DFT results

Al₂PAs [R3m, rhombohedral], +2.4% biaxial strain in the (0001) plane, other dimensions held | PBE | lowest zone-centre optic mode frequency (negative when imaginary): 95.92 cm^-1
ScAlO₃ [Cm, monoclinic] | MACE-MPA-0 (machine-learned potential) | lowest zone-centre optic mode frequency (negative when imaginary): 51.12 cm^-1
BaAl₂ZrO₆ [P4/mmm, tetragonal] | SevenNet-0 (machine-learned potential) | lowest zone-centre optic mode frequency (negative when imaginary): -244.2 cm^-1
In₃Al₂As₃Bi₂ [R3m, rhombohedral] | PET-OMat-S (machine-learned potential) | lowest zone-centre optic mode frequency (negative when imaginary): 22.93 cm^-1
La₂CoMnO₆ [Fm3̄m, cubic] | LDA | lowest zone-centre optic mode frequency (negative when imaginary): -141.1 cm^-1
inverse perovskite Ti₃InN, +2.25% uniaxial strain along [110] | PBEsol | lowest zone-centre optic mode frequency (negative when imaginary): 152.3 cm^-1
Mg3ZnO4 [Pm-3m], +1% biaxial strain in the (001) plane | PET-OMat-S (machine-learned potential) | lowest zone-centre optic mode frequency (negative when imaginary): 168.8 cm^-1
tetragonal BiOCl, +3% uniaxial strain along [110] | PBE+D3(BJ) | lowest zone-centre optic mode frequency (negative when imaginary): 64.10 cm^-1
TiSnPt₂S₈ [C2/m, monoclinic] | GFN1-xTB (tight binding) (remark: doubtful: it relaxed to a cell whose proportions differ from the given one's by over 8%) | lowest zone-centre optic mode frequency (negative when imaginary): -112.1 cm^-1
BiSb [R3m, rhombohedral] | PBE | lowest zone-centre optic mode frequency (negative when imaginary): 89.85 cm^-1
In₃ScN₄ [P3m1, trigonal] | LDA | lowest zone-centre optic mode frequency (negative when imaginary): 66.14 cm^-1
KZnF₃ fluoroperovskite, -2.4% uniaxial strain along [001] | PBE | lowest zone-centre optic mode frequency (negative when imaginary): 115.2 cm^-1 | average ε_∞: 2.377 | n_avg (long-wavelength limit, mean over directions): 1.542 | birefringence (n_e − n_o): -0.002; vs expt.: unstrained KZnF3 (Pm-3m): refractive index = 1.53 (at 589 nm); unstrained KZnF3 (cubic perovskite, Pm-3m): electronic permittivity = 2.34
Al₄As₃P [P4̄3m, cubic] | GFN1-xTB (tight binding) | lowest zone-centre optic mode frequency (negative when imaginary): 65.57 cm^-1
TiTaNb5N7 [Cm] | MACE-MPA-0 (machine-learned potential) | lowest zone-centre optic mode frequency (negative when imaginary): 46.31 cm^-1
Ge₈Se₃Te₅ [Cm, monoclinic] | PET-OMAD-S (machine-learned potential) | lowest zone-centre optic mode frequency (negative when imaginary): 31.62 cm^-1
As2Se3 [C2/m], on the lattice of As2Te3 | PET-OMat-S+D3(BJ) (machine-learned potential) | lowest zone-centre optic mode frequency (negative when imaginary): 32.91 cm^-1
cubic CsPbF₃ [Pm3̄m, cubic], +0.75% biaxial strain in the (001) plane | PBE (remark: doubtful) | lowest zone-centre optic mode frequency (negative when imaginary): -27.37 cm^-1
CdZn₂O₃ [I4̄m2, tetragonal] | PET-MAD-S 1.6+D3(BJ) (machine-learned potential) | lowest zone-centre optic mode frequency (negative when imaginary): 77.93 cm^-1
MgZnO2 [R3m], -1.6% biaxial strain in the (0001) plane | PBE | lowest zone-centre optic mode frequency (negative when imaginary): 112.7 cm^-1 | average ε_∞: 3.785
C40 MoSi₂, +3% biaxial strain in the (0001) plane | PBEsol | lowest zone-centre optic mode frequency (negative when imaginary): 187.4 cm^-1
Ag₃Al₅ [P4/mmm, tetragonal] | EAM (force field) | lowest zone-centre optic mode frequency (negative when imaginary): 74.88 cm^-1
4H-Cu [P63/mmc], +0.5% uniaxial strain along [11-20] | EAM (force field) | lowest zone-centre optic mode frequency (negative when imaginary): 75.08 cm^-1
PbSnO₂ [P4/nmm, tetragonal], +1.6% biaxial strain in the (001) plane | PBE+D3(BJ) | lowest zone-centre optic mode frequency (negative when imaginary): 36.58 cm^-1
Li₂PtF₆ [P4₂/mnm, tetragonal] | PBEsol | lowest zone-centre optic mode frequency (negative when imaginary): 47.71 cm^-1 | average ε_∞: 2.705 | n_avg (long-wavelength limit, mean over directions): 1.645 | birefringence (n_e − n_o): 0.069; vs expt.: refractive index = 1.61 (single crystal, middle principal value)
MgZnPI [P3m1], at 8 GPa | PBEsol | lowest zone-centre optic mode frequency (negative when imaginary): 70.47 cm^-1
R8 Si, -1% uniaxial strain along [0001] | SCC-DFTB (tight binding) | lowest zone-centre optic mode frequency (negative when imaginary): 134.2 cm^-1
L10 FePt [P4/mmm, tetragonal] | PBEsol | lowest zone-centre optic mode frequency (negative when imaginary): 167.2 cm^-1
cubic K3Bi [Fm-3m] | LDA | lowest zone-centre optic mode frequency (negative when imaginary): 61.13 cm^-1
Ga₄As₃Sb [Pmm2, orthorhombic] | r²SCAN | lowest zone-centre optic mode frequency (negative when imaginary): 58.53 cm^-1
Pb2SSe [C2/m] | SevenNet-l3i5 (machine-learned potential) | lowest zone-centre optic mode frequency (negative when imaginary): 18.06 cm^-1
PtPdSi₂ [Pmn2₁, orthorhombic] | PET-OMat-S (machine-learned potential) | lowest zone-centre optic mode frequency (negative when imaginary): 45.05 cm^-1
Al₃P₂As [Cc, monoclinic] | PBEsol | lowest zone-centre optic mode frequency (negative when imaginary): 85.19 cm^-1